DFT results

With WC, we obtain for Cr4GaAlC2 (P-6m2) (+0.5% biaxial strain in the (0001) plane) a DOS near EF (about ±0.2 eV) of 0.863 states/eV per atom.

With PBE, we obtain for Co3PdGeSi3 (R3) (-3.6% uniaxial strain along [0001]) a DOS near EF (about ±0.2 eV) of 0.428 states/eV per atom, an E_strain of 11.58 meV per atom and a longitudinal stress in uniaxial tension (+) or compression (−) of -8.611 GPa.

Calculations on a two-dimensional crystal of vanadium(III) bromide (+1% biaxial strain in its plane) with PBE+U yield a total magnetic moment per atom of 0.50 μB/atom.

With SevenNet-l3i5 (machine-learned potential), we obtain for Ru2FeSi (Fm-3m) a formation enthalpy of -0.39 eV per atom.